Compound; Case; Functional; Result
[Cu(C10H8N2)(H2O)2]⁺ in aqueous solution; "distorted tetrahedral, singlet, ligand bound by 2 ring N; ligand, in any protonation state: 2,2′-bipyridine"; ωB97M-V/SMD//B3LYP-D4 with no outer waters; "HOMO energy level (E_HOMO) -8.059 eV; LUMO energy (may be a diffuse state) -0.099 eV; Gibbs energy of solvation in a continuum solvent -215.7 kJ mol⁻¹; total dipole moment (COM origin) 4.45 D"
[Ce(C2H4NO2)3(H2O)3]⁰(aq); "tricapped trigonal prismatic, doublet, ligand bound by 3 amine N and 3 carboxyl O; ligand, in any protonation state: glycinate"; ωB97M-V/SMD//B3LYP-D4 with no outer waters; "HOMO energy level (E_HOMO) -8.267 eV; LUMO energy (may be a diffuse state) 0.473 eV; Gibbs energy of solvation in a continuum solvent -321.8 kJ mol⁻¹; electric dipole moment (μ) 11.32 D"
aqueous [Au(C2O4)2]⁻ ion; "square planar, singlet, ligand bound by 4 carboxyl O; ligand, in any protonation state: oxalate"; ωB97M-V/SMD//B3LYP-D4 with no outer waters; "HOMO energy level (E_HOMO) -10.531 eV; LUMO energy (may be a diffuse state) -1.559 eV; Gibbs energy of solvation in a continuum solvent -199.3 kJ mol⁻¹; total dipole moment (COM origin) 0.03 D"
aqueous [RuBr(H2O)5]⁺; octahedral, singlet; ωB97M-V/SMD//B3LYP-D4 with no outer waters; "HOMO energy level (E_HOMO) -8.023 eV; LUMO energy (may be a diffuse state) 0.388 eV; Gibbs energy of solvation in a continuum solvent -347.3 kJ mol⁻¹; total dipole moment (COM origin) 12.17 D"